Computed values

compound & symmetry & method & shear elastic modulus [GPa] & Young modulus [GPa] & Poisson's ratio ν & calculated density [g cm⁻³] & bulk modulus B [GPa] & universal anisotropy index A^U \\
\hline
Zr2In & P63/mmc & r²SCAN & 50.4 & 130 & 0.29 & 7.35 & 104 & 0.32 \\